DFT results

| Formula | Space group | Functional | Result |
|---|---|---|---|
| Al4Ni5Ti | P4/mmm, #123 | r²SCAN | Ti 3d orbital occupancy per atom 2.9; occupied Ti 3d band center relative to the Fermi level -2.02 eV; Ni 3d orbital occupancy per atom 8.9; occupied Ni 3d band center relative to the Fermi level -2.42 eV; Al 3p orbital occupancy per atom 2.4; occupied Al 3p band center relative to the Fermi level -4.52 eV |
| CsMnSb | P4/nmm, #129 | r²SCAN+rVV10 | Cs 5p orbital occupancy per atom 5.9; occupied Cs 5p band centre relative to the VBM -9.81 eV; Mn 3d orbital occupancy per atom 5.4; occupied Mn 3d band centre relative to the VBM -3.14 eV; Sb 5s orbital occupancy per atom 1.7; occupied Sb 5s band centre relative to the VBM -8.74 eV |
| FrP15 | P-1, #2 | r²SCAN+rVV10 | P 3p orbital occupancy per atom 3.4; occupied P 3p band centre relative to the VBM -3.86 eV |
| LiPd | P-6m2, #187 | r²SCAN | Pd 4d orbital occupancy per atom 9.5; occupied Pd 4d band center relative to the Fermi level -2.69 eV |
| NpP2BrO8 | P-1 | r²SCAN | Br 4p orbital occupancy per atom 4.6; occupied Br 4p band centre relative to the VBM -1.25 eV; O 2p orbital occupancy per atom 4.8; occupied O 2p band centre relative to the VBM -3.75 eV |
| AsC2GaNb4 | P-6m2, #187 | r²SCAN | C 2p orbital occupancy per atom 3.2; occupied C 2p band center relative to the Fermi level -4.72 eV; As 4s orbital occupancy per atom 1.5; occupied As 4s band center relative to the Fermi level -12.03 eV; As 4p orbital occupancy per atom 3.5; occupied As 4p band center relative to the Fermi level -4.15 eV |
| Ba6RhPt2 | Pnnm | r²SCAN | Ba 5p orbital occupancy per atom 6.0; occupied Ba 5p band center relative to the Fermi level -13.93 eV; Rh 4d orbital occupancy per atom 9.1; occupied Rh 4d band center relative to the Fermi level -1.55 eV; Pt 5d orbital occupancy per atom 9.5; occupied Pt 5d band center relative to the Fermi level -2.74 eV |
| Hf2Pt5Ru | Pbam, #55 | r²SCAN | Hf 5d orbital occupancy per atom 2.9; occupied Hf 5d band center relative to the Fermi level -3.62 eV; Ru 4d orbital occupancy per atom 7.4; occupied Ru 4d band center relative to the Fermi level -2.20 eV; Pt 5d orbital occupancy per atom 8.9; occupied Pt 5d band center relative to the Fermi level -3.82 eV |